Task: estimate the r2SCANh result for orthorhombic beryllium silicon nitride (Pna2₁).
Answer: theoretical direct gap E_g^dir 6.71 eV

Task: estimate the r2SCAN result for In₂Na₂GeSe₆ (Cc).
Answer: theoretical direct gap E_g^dir 1.87 eV
When it is measured, the band gap is 2.47 eV (monoclinic).

Q: What does G0W0@r2SCAN give for beryllium aluminate (BeAl₂O₄) (Pnma) (r2SCAN-optimized structure)?
A: The theoretical direct gap E_g^dir is 9.98 eV.
Experiment gives it a band gap of 9.0 eV (chrysoberyl, single crystal).

Task: estimate the PBE0 result for lithium metasilicate (Li₂SiO₃) (Cmc2₁) (r2SCAN-optimized structure).
Answer: theoretical direct gap E_g^dir 8.25 eV